Al2GaIn3Sb6 (#3), neutral vacant indium site (site 1 of 2), simulation box of 24 atoms
functional: HSE06
calculated width of the largest electronic gap close to EF: 0.509 eV
calculated ε(lowest unoccupied) − ε(highest occupied): 0.000 eV

YSO (#64)
functional: PBEsol0
calculated width of the largest electronic gap close to EF: 2.846 eV
calculated ε(lowest unoccupied) − ε(highest occupied): 2.846 eV

α-V2O5 (Pmmn), Al substituting for V, 1 in 8
functional: HSE06
calculated width of the largest electronic gap close to EF: 2.733 eV
calculated ε(lowest unoccupied) − ε(highest occupied): 2.733 eV
net spin magnetic moment per cell: 2 μ_B
largest local spin magnetic moment μ_spin: 1.363 μ_B
observed: undoped V2O5 (Pmmn): band gap 2.4 eV

ZrTeS4, niobium replacing tellurium in a sheet, 1/6 substitution
functional: HLE16
calculated width of the largest electronic gap close to EF: 0.722 eV
calculated ε(lowest unoccupied) − ε(highest occupied): 0.203 eV

ordered Ga0.5Al0.5Te0.5S0.5 (#156)
functional: LDA
calculated width of the largest electronic gap close to EF: 0.740 eV
calculated ε(lowest unoccupied) − ε(highest occupied): 0.740 eV

La3AgO6 (P2/m)
functional: r2SCANh
remark: doubtful
calculated width of the largest electronic gap close to EF: 2.246 eV

ordered In0.5Al1.5BP3 (#1), neutral vacant aluminum site (site 2 of 3), simulation box of 24 atoms
functional: AM05
remark: doubtful: the cell, or its vacuum, may be too small for this result
calculated width of the largest electronic gap close to EF: 0.748 eV

AgIn5S4Se4 (P-42m)
functional: evGW0@r2SCAN
calculated width of the largest electronic gap close to EF: 1.180 eV
calculated ε(lowest unoccupied) − ε(highest occupied): 1.180 eV